Simulation summary

PdBi2/SiGe(110) Schottky contact
functional: r²SCAN
interface energy: 0.56 J/m²